Simulation summary

[ωB97X-D3(BJ)] the gas-phase oxidative addition Rh(hfac)(CO)2 + N2H4 → Rh(hfac)(NH2)2(CO)2, hfac: hexafluoroacetylacetonate (remark: a species has a lower, rearranged form): distance between the formerly bonded N atoms in the product = 2.90 Å, MBO of the cleaved N–N bond in the product = 0.00, bond length of the shorter of the newly formed Rh-N bonds in the product = 1.99 Å, MBO of the shorter newly formed Rh–N bond in the product = 1.04, Rh-N distance of the longer new bond in the product = 2.01 Å, Rh-N Mayer bond order of the longer new bond in the product = 1.07
[ωB97X-D3(BJ)] the gas-phase oxidative addition MoI4 + N2H4 → Mo(NH2)2I4: distance between the formerly bonded N atoms in the product = 2.85 Å, MBO of the cleaved N–N bond in the product = 0.00, bond length of the shorter of the newly formed Mo-N bonds in the product = 1.89 Å, MBO of the shorter newly formed Mo–N bond in the product = 1.44, Mo-N distance of the longer new bond in the product = 1.90 Å, Mo-N Mayer bond order of the longer new bond in the product = 1.41
[ωB97X-D3(BJ)] gas-phase N2H4 activation by RhCl3 through oxidative addition to yield Rh(NH2)2Cl3: reactive nitrogen–nitrogen bond length in the second reactant = 1.42 Å, Mayer bond order (MBO) of the second reactant's reacting N–N bond = 1.08, Hirshfeld charge of the reacting N atom in the second reactant = -0.23 e